Calculated properties

NbAsO5 (P4/n) by DFT-PBEsol -> lowest ω_opt(Γ) (< 0 if imaginary) 91.60 cm⁻¹
CaMgAgAuGa (C2221) by PET-OMAD-S (machine-learned potential) -> lowest ω_opt(Γ) (< 0 if imaginary) 30.19 cm⁻¹
ZrCuIn (P6₃mc) by DFT-PBEsol -> lowest ω_opt(Γ) (< 0 if imaginary) 106.0 cm⁻¹
NbMn₄In (F4̄3m) by HSE12s -> lowest ω_opt(Γ) (< 0 if imaginary) -37.01 cm⁻¹
LiBaP (P6₃/mmc) by DFT-PBEsol -> lowest ω_opt(Γ) (< 0 if imaginary) 61.95 cm⁻¹, directionally averaged lattice thermal conductivity κL at 300 K 2.840 W/(m K), in-plane (⊥ c) lattice thermal conductivity at 300 K 3.036 W/(m K), lattice contribution to the c-axis thermal conductivity at 300 K 2.449 W/(m K), isotropic average of the lattice thermal conductivity tensor at 300 K in the absence of isotopic disorder 2.859 W/(m K)
Pd2AuCu (P4/mmm) by EAM (force field) -> lowest ω_opt(Γ) (< 0 if imaginary) 109.2 cm⁻¹
L12 Mn₃Ge (Pm3̄m) by DFT-r2SCAN -> lowest ω_opt(Γ) (< 0 if imaginary) 182.2 cm⁻¹
KMg₄PAs₂ (P4/mmm) by DFT-r2SCAN -> lowest ω_opt(Γ) (< 0 if imaginary) 44.35 cm⁻¹, directionally averaged lattice thermal conductivity κL at 300 K 1.948 W/(m K), in-plane (⊥ c) lattice thermal conductivity at 300 K 2.658 W/(m K), lattice contribution to the c-axis thermal conductivity at 300 K 0.527 W/(m K), isotropic average of the lattice thermal conductivity tensor at 300 K in the absence of isotopic disorder 1.997 W/(m K)